DFT results

When carbon at the oxygen position in tetragonal rutile SnO2 (charge +2, atom: Sn with 3 O at 2.02 to 2.32 Å and 1 C at 2.10 Å, 1.2 Å from the defect) is calculated with r2SCAN (remark: the vacancy's electrons may be shared out unevenly), the ground-state Bader charge of Sn is 1.40 e and the defect-induced change in the Bader charge on tin is -1.18 e.